Simulation summary

MgCdO2 in R-3m
functional: LDA+U
cell volume per atom: 10.8 Å³/atom

InGdPtGe2 in I-4m2
functional: GGA-PBEsol
cell volume per atom: 19.8 Å³/atom

monoclinic Na4PdPtSe4 in Cm
functional: GGA-PBEsol
cell volume per atom: 22.2 Å³/atom

rhombohedral Sc2CS in R3m, +1% biaxial strain parallel to (0001)
functional: vdW-DF
cell volume per atom: 16.3 Å³/atom

rhombohedral SrMgTl2Cl6 in R-3
functional: HSE
cell volume per atom: 29.4 Å³/atom

trigonal Na2SrSe2 in P-3m1
functional: r²SCAN+rVV10
cell volume per atom: 27.3 Å³/atom

monoclinic ordered Mg0.25Zn0.25Cd0.5Te in Cm, -3% biaxial strain parallel to (010)
functional: r²SCAN
cell volume per atom: 32.1 Å³/atom

orthorhombic TiCuAl in Imma
functional: HSE
cell volume per atom: 14.6 Å³/atom